Calculated properties

Q: What does HSE06 on r²SCAN geometries give for an O atom (bonded to 3 In and 1 Ga; 2.95 Å from the defect) at interstitial H (charge -1; as a hydroxyl; nearest metals Ga at 2.5 Å, Ga at 2.7 Å, In at 2.7 Å, Zn at 2.7 Å and Ga at 2.8 Å) in amorphous InGaZnO4 (remark: such values missed their lab check; a learned potential made the glass; it may ionize in a larger cell; metals trap two of the electrons, and in HSE06 such forms are almost never as stable as charge +1; includes a lasting rearrangement of the glass)?
A: The C_Q(¹⁷O) is 1.76 MHz.